DFT results

We ran r2SCAN+rVV10 on Hf$_{0.5}$Zr$_{0.5}$O$_{2}$ in the monoclinic P21/c phase, Al substituting on 3.12% of cation sites and F on 1.56% of anion sites (relaxed lattice parameters and positions (zero stress), one Zr$_{16}$Hf$_{15}$AlO$_{63}$F SQS, no configurational averaging) and found that its effective coordination number (ECN) of Al is 5.2, its mean bond length around Al is 1.925 Å, its effective coordination number (ECN) of Hf is 6.7, its mean bond length around Hf is 2.126 Å, its effective coordination number (ECN) of Zr is 6.6 and its mean bond length around Zr is 2.136 Å. We ran r2SCAN+rVV10 on SiHMe3 adsorbed on bare Ir(111) (intact molecule, surface coverage 0.98 nm^-2) (remark: at best metastable, as a reacted form is lower in r2SCAN+rVV10) and found that its surface distortion energy is 0.00 eV, its ΔE$_{def}$ of the adsorbate is 0.01 eV, its interaction energy of the deformed adsorbate and surface is -0.55 eV and its E$_{ads}$,nl (nonlocal dispersion part of the adsorption energy) is -0.42 eV. We ran r2SCAN on a Zn atom (bonded to 4 O at 1.89 to 2.09 Å) in a-InGaZnO (In:Ga:Zn = 1:3:6) (sample 3, generated by quenching, no defect introduced) (remark: such values missed their lab check; a learned potential made the glass) and found that its ⁶⁷Zn NQCC (C_Q) is 29.9 MHz and its EFG tensor asymmetry is 0.28. We ran ωB97M-V//ωB97X-D3(BJ) on the gas-phase dissociative ionization e⁻ + TeMeBr → TeMe + Br⁺ + 2 e⁻ (remark: not checked against measurements) and found that its thermodynamic threshold energy at 0 K is 13.76 eV. We ran r2SCAN-D4//PBE0-D3(BJ) on the gas-phase reaction ZrPhCl3 → ZrCl3 + Ph (remark: not checked against measurements) and found that its bond dissociation enthalpy at 298 K is 314.9 kJ/mol. We ran HSE06 on an ordinary Si-Si bond near the interface between SiO$_{2}$ and Si(001) (model 3) (Si side of interface 1, 1.6 Å in, 1×O + 3×Si bonding) (remark: one site in one model; one charge is only metastable; this method missed its lab check; includes rebonding) and found that its ΔQ (+2/+1) is 6.3 amu^½ Å. We ran r2SCAN on B-segregated Ru(0001)/3C-SiC(111) coincidence interface, Si-terminated (one solute atom per 0.76 nm², with SiC strained 1.4% and 1.4% to fit a 4:3 surface-cell match at 30° rotation) (remark: this method missed its lab check; an idealized interface, with no sites tried inside the SiC; a lower, rearranged form isn't counted; includes a transfer of charge that parted faces wouldn't have) and found that its Rice-Wang ΔW$_{sep}$ per solute, solute retained on the cleaved SiC surface (< 0 embrittling) is -0.10 eV and its segregation-induced change in W$_{sep}$ per unit area (solute staying on the SiC fracture surface) is -0.02 J/m2. When CH$_{2}$CO(ads) → CH$_{2}$(ads) + CO(ads) on Ru(10-15) is calculated with optB88-vdW//rev-vdW-DF2 (remark: not checked against measurements), the reaction energy with each species adsorbed separately is -0.43 eV.